{"compound": "B2 Ti1", "space_group": "P6/mmm", "system": "AlB2-type, uniaxial tension along [2-1-10], other stress components relaxed", "method": "DFT-r2SCAN", "remark": "past the first instability in r2SCAN", "length of the most stretched B–B bond at 20% tensile strain [Å]": 2.012, "length of the most stretched B–B bond at 22.5% tensile strain [Å]": 2.047, "length of the most stretched B–B bond at 25% tensile strain [Å]": 2.081, "length of the most stretched B–B bond at 27.5% tensile strain [Å]": 2.117, "length of the most stretched B–B bond at 30% tensile strain [Å]": 2.151, "length of the most stretched B–B bond at 32.5% tensile strain [Å]": 2.184}